DFT results

| formula | space group | case | theory | remark | result |
|---|---|---|---|---|---|
| Cu2LuO4 | C2/c, #15 | (111)-oriented surface, O-terminated, with O and LuO beneath, from the bulk band edges | DFT (r2SCAN) | - | E_vac − E_CBM 5.13 eV |
| InTe | R3m | Br on Te's site, site 3a at 0 0 0.28, in the growth that favours it most | r2SCAN+rVV10 with HSE06 band edges | - | formation energy E_f of the defect with charge +1 for a Fermi level at the top of the valence band 0.38 eV; formation energy E_f of the defect with charge 0 for a Fermi level at the top of the valence band 1.18 eV; formation energy E_f of the defect with charge -1 for a Fermi level at the top of the valence band 1.71 eV |
| Ca6HfO8 | Fm-3m | Nb on Hf's site | hybrid DFT (HSE06) | - | (+1/0) level relative to the valence band maximum 4.31 eV; (+1/0) level's depth below the conduction band minimum 1.54 eV; (0/-1) level relative to the valence band maximum 5.04 eV; (0/-1) level's depth below the conduction band minimum 0.80 eV; (-1/-2) level relative to the valence band maximum 5.58 eV; (-1/-2) level's depth below the conduction band minimum 0.27 eV |
| TbKS2 | R-3m, #166 | substitutional barium on the potassium site | r2SCAN+rVV10 with HSE06 band edges | 4f levels left out | (+1/0) level relative to the valence band maximum 3.13 eV; (+1/0) level's depth below the conduction band minimum 0.06 eV |